formula & symmetry & method & result \\
\hline
Y₂CuSn₆ & Cmmm & r²SCAN & number of electrons in occupied 4d states per Y atom 2.2; mean energy of the filled yttrium 4d states measured from the Fermi level -2.27 eV; number of electrons in occupied 3d states per Cu atom 9.7; mean energy of the filled copper 3d states measured from the Fermi level -3.78 eV; number of electrons in occupied 5s states per Sn atom 1.5; mean energy of the filled tin 5s states measured from the Fermi level -7.32 eV \\
Au₂Zn & I4/mmm & r²SCAN & number of electrons in occupied 5d states per Au atom 9.8; mean energy of the filled gold 5d states measured from the Fermi level -4.77 eV; number of electrons in occupied 3d states per Zn atom 10; mean energy of the filled zinc 3d states measured from the Fermi level -7.88 eV \\